DFT results

Task: estimate the DFT-r2SCAN result for UWB4 (Cmmm).
Answer: U 6d PDOS at E_F (states/eV/U atom) 0.19, U 5f PDOS at E_F (states/eV/U atom) 1.28, W 5d PDOS at E_F (states/eV/W atom) 0.54 and B 2p PDOS at E_F (states/eV/B atom) 0.052

Task: estimate the r2SCAN shifted to the HSE06 gap+SOC result for InPb2TlBr6 (R3).
Answer: n(0) 2.23, high-frequency dielectric constant ε_∞ 4.99, index of refraction at 589 nm 2.42, optical anisotropy Δn in the long-wavelength limit 0.083, birefringence (λ = 589 nm) 0.110 and threshold energy for direct absorption of 1 per micrometer 2.54 eV

Task: estimate the DFT-r2SCAN result for SnIn8La2 (P4/mmm).
Answer: computed E_g^SOC 0.00 eV

Q: What does DFT-r2SCAN give for Al2CuSr2 (Immm)?
A: The resistivity–mean free path product along the worst axis is 43.1 ×10⁻¹⁶ Ω m².

Task: estimate the DFT-r2SCAN result for IrY5Se4 (I4/mmm).
Answer: absorptive part ε_2 of the interband dielectric function averaged from 800 to 2500 nm 19

Q: What does DFT-r2SCAN give for BaPt2O6 (P-31m)?
A: The abs(C_Q) for O is 6.45 MHz and the highest zero-field quadrupole resonance frequency of the O nuclei is 1.81 MHz.

Task: estimate the r2SCAN+rVV10 result for C26H28CdN4O8 (P-1).
Answer: C11 23.3 GPa, C12 13.6 GPa, C13 13.7 GPa, C22 35.1 GPa, C23 14.4 GPa and C33 62.7 GPa

Q: What does DFT-r2SCAN give for Cu3Ni (Cmmm)?
A: The small-sphere absorption in water over the 400–700 nm range is 21 μm²/μm³ and the small-sphere absorption in water over the 700–1350 nm range is 3.6 μm²/μm³.